DFT results

CsInS₂ (C2/c) by r2SCAN meta-GGA => net magnetization 0.0 μB/atom
CdBeTe2 (Pna21) by r2SCAN+rVV10 => net magnetization 0.0 μB/atom
Sr₂SiS₄ (P2₁/m) by r2SCANh => net magnetization 0.0 μB/atom
MgHgZn₂S₄ (I4̄) by HSE06 hybrid DFT => net magnetization 0.0 μB/atom
Hf₃Sb (I4̄) by r2SCAN meta-GGA => net magnetization 0.0 μB/atom
Ti₂Ge (P6₃/mmc) by rev-vdW-DF2 => net magnetization 0.0 μB/atom
Y2Fe2Si2C (C2/m) by r2SCAN meta-GGA => net magnetization 0.0 μB/atom
HfTi₂N₄ (Cmcm) by r2SCAN+rVV10 => net magnetization 0.0 μB/atom